Simulation summary

According to r²SCAN, Hf6NiGa2 (#189) has a lightness in the CIE L*a*b* color space of 78, a CIELAB a* of -1, a b* of 0.00 and a CIE 1976 a,b chroma of 1.
According to r²SCAN+U, Cr3O5 (C2/c) has a number of 3d electrons per chromium atom in filled states of 4.0, a normalized first moment of the occupied Cr 3d projected density of states about EF of -3.19 eV, a number of 2p electrons per oxygen atom in filled states of 4.9 and a normalized first moment of the occupied O 2p projected density of states about EF of -4.32 eV.
At the r²SCAN+rVV10 level, the 99Ru Mössbauer spectrum of ordered RuI1.5Br1.5 (#6) shows an isomer shift (IS) at the Ru site relative to Ru metal of -0.68 mm/s, an e²qQ for Ru of 1.13 mm/s, a Vzz at the Ru nucleus of 14.6 ×10²¹ V/m² and an EFG asymmetry parameter η at the Ru site of 0.29.
According to r²SCAN, Ba2Pd6AuB (R-3m) has an interband part of Im ε(ω) at a photon energy of 3 eV of 8.6 and an interband part of Im ε(ω) at a photon energy of 5 eV of 5.1.
At the r²SCAN level, CaAu2InGa (#129) shows an interband part of Im ε(ω) at a photon energy of 3 eV of 5.3 and an interband part of Im ε(ω) at a photon energy of 5 eV of 5.3.
According to r²SCAN, HfTi2Ni2Pd2As4 (#6) has a calculated band gap including spin-orbit coupling of 0.00 eV.
According to r²SCAN+rVV10, Li2SrNpCl8 (P2/m) has a heat of formation of -2.30 eV/atom.
At the r²SCAN level, Ba2Pd4AgSb3 (#115) shows a ratio of absorption cross-section to particle volume for a small sphere suspended in water at wavelengths of 400 to 700 nm of 25 μm²/μm³ and a ratio of absorption cross-section to particle volume for a small sphere suspended in water at wavelengths of 700 to 1350 nm of 9.8 μm²/μm³.